Computed values

| crystal | space group | case | method | remark | E<sub>vac</sub> − E<sub>CBM</sub> [eV] | measured |
|---|---|---|---|---|---|---|
| MnScCsBr<sub>6</sub> (11-20) surface | P312 | thickness t = 13.6 Å | PBEsol | - | 3.90 | - |
| PtSiS | Pca21 | (100) surface, 8.6 Å film | PBEsol | - | 4.79 | - |
| GaAlSb2 | Pmn21 | (100) surface, 17.3 Å film | rev-vdW-DF2 | - | 4.09 | - |
| SrSbAsO<sub>6</sub> (11-20) surface | P312 | thickness t = 7.7 Å | HSE06 | - | 4.12 | - |
| bismuth triselenide (1 0 0) surface | P2<sub>1</sub>/m | thickness t = 14.4 Å | PBEsol | - | 4.61 | - |
| In<sub>2</sub>SiS<sub>3</sub> | P-1 | two-dimensional (2D) nanosheet, 1 layer thick | HISS | - | 2.54 | - |
| Ga<sub>2</sub>GeTe (1 1 0) surface | I-42d | thickness t = 8.4 Å | r²SCAN+rVV10 | - | 4.02 | - |
| barium metatantalate (11-20) surface | P-31m | thickness t = 10.7 Å | HSE06 | - | 2.54 | - |
| Ga2BAs2Sb | Imm2 | (100) surface, 3.9 Å film | PBEsol | - | 3.85 | - |
| barium titanium oxide (0 0 1) surface | C2/m | thickness t = 12.1 Å | HSE06 | - | 1.93 | BaTiO3 (phase not stated): electron affinity 3.82 eV (conduction band minimum relative to vacuum) |
| α-PbCl2-type manganese difluoride (0 0 1) surface | - | thickness t = 6.9 Å | PBEsol | not the ground state | 3.69 | - |
| samarium oxide fluoride (0 0 1) surface | Pnma | thickness t = 6.8 Å | r2SCAN | doubtful: the cell isn't fully relaxed | 4.41 | - |
| BiSr<sub>4</sub>Br<sub>5</sub> (0 1 0) surface | C2/m | thickness t = 9.2 Å | PBEsol | - | 2.92 | - |
| PoGa<sub>2</sub>Se<sub>4</sub> (1 0 1) surface | I4/m | thickness t = 9.7 Å | r2SCAN | - | 4.24 | - |
| rutile titania (1 1 0) surface | P4<sub>2</sub>/mnm | thickness t = 13.0 Å | r2SCAN | - | 5.27 | TiO2 (rutile, P42/mnm): electron affinity 4 eV (single crystal, vacuum-reduced n-type, derived using Au work function 4.9 eV, Au Schottky barrier height) |
| scheelite-type lutetium orthophosphate (0 0 1) surface | - | thickness t = 5.5 Å | PBEsol | - | 2.52 | - |
| K<sub>3</sub>BP<sub>2</sub> (1 1 0) surface | C2/c | thickness t = 6.2 Å | LDA | - | 1.88 | - |
| SnMgK<sub>2</sub>Te<sub>4</sub> (1 0 0) surface | I-42m | thickness t = 12.8 Å | PBEsol | - | 4.25 | - |
| IrRaNaH<sub>6</sub> (1 1 0) surface | F-43m | thickness t = 8.4 Å | HLE17 | doubtful: the cells may differ in a second way, such as a distortion that only some of them made, so their differences needn't come from the stated change | 1.93 | - |
| ScSe2 | C2/m | (001) surface, 20.9 Å film | HISS | - | 4.14 | - |
| PtSn<sub>2</sub>S<sub>6</sub> | C2/m | two-dimensional (2D) nanosheet, thickness of 2 layers | r²SCAN+D3(BJ) | - | 4.87 | - |
| AuCa<sub>2</sub>N (1 1 0) surface | Cmcm | thickness t = 6.8 Å | r2SCAN | - | 2.26 | - |
| AuScBaTe<sub>3</sub> (1 1 0) surface | Cmcm | thickness t = 4.2 Å | PBEsol | doubtful: the cells may differ in a second way, such as a distortion that only some of them made, so their differences needn't come from the stated change | 3.92 | - |
| CaCdPH | P63mc | (11-20) surface, 10.5 Å film | HSE06 | - | 2.61 | - |
| perovskite CoNaF<sub>3</sub> (1 0 0) surface | - | thickness t = 8.4 Å | r2SCAN | not the ground state | 3.86 | - |
| NbSeI (0 0 1) surface | F-43m | thickness t = 10.7 Å | r2SCAN | - | 4.39 | - |
| VCuK<sub>2</sub>Se<sub>4</sub> (1 0 0) surface | Fddd | thickness t = 6.9 Å | HISS | doubtful: the run may have ended in a false, metastable or unconverged electronic or spin state | 4.17 | - |
| ZnGdPO (11-20) surface | R-3m | thickness t = 5.8 Å | HSE06 | - | 2.66 | - |
| Sr<sub>2</sub>SbBr | - | film, in (001) orientation,, ≈10-Å-thick layer, film plane {100} in the underlying cubic frame, outermost Sb exchanged for As | WC | - | 2.47 | - |
| Zn<sub>2</sub>Cd<sub>2</sub>Se<sub>3</sub>Te (11-20) surface | R3m | thickness t = 6.3 Å | PBEsol | - | 3.96 | - |
| LiLa2NbO6 | P21/c | (010) surface, 8.6 Å film | HSE06 | - | 1.54 | - |
| NpSeO5 | - | N substituting for O (site 3 of 3) in a sheet, 10% N | LDA+U | doubtful | 5.36 | - |